Simulation summary

At the VASP (PBEsol with hybrid band edges) level, GaAs, doped with 10^16.6 cm⁻³ Be, grown at 720 °C with anion share 0.4 and 10^−1 bar of hydrogen, annealed at 550 °C (remark: in holes, at the solubility limit) shows a log10 of the doping limit in cm⁻³ of 19.66.
At the VASP (PBEsol) level, SnSe, doped with 10^16.3 cm⁻³ Na, grown at 300 °C with anion share 1 (remark: in holes, at the solubility limit) shows a log10 of the doping limit in cm⁻³ of 20.32.
According to VASP (PBEsol with hybrid band edges), ZnTe with As impurities at 10^17.4 cm⁻³, grown at 1000 °C under conditions corresponding to 0.2 on a scale from anion-poor (0) to anion-rich (1) (remark: in holes, at the solubility limit) has a log10 of the doping limit in cm⁻³ of 19.54.
At the VASP (PBEsol with hybrid band edges) level, Ge, doped with 10^20.3 cm⁻³ Ga, grown at 850 °C (remark: in holes, at the solubility limit) shows a log10 of the doping limit in cm⁻³ of 20.63.